DFT results

InGaZnO₄ (amorphous), O atom (bonded to 3 In and 1 Ga; 2.98 Å from the defect) at an O vacancy holding one H (charge +1; as H on metal; the missing O was bonded to 1 In, 1 Ga and 1 Zn; nearest metals In at 1.9 Å, Ga at 2.3 Å, Zn at 2.4 Å, In at 2.8 Å and In at 3.4 Å) by HSE06 on r²SCAN geometries (remark: such values missed their lab check; a learned potential made the glass; the sign means little, as η is near 1) → quadrupole coupling C_Q of ¹⁷O 3.68 MHz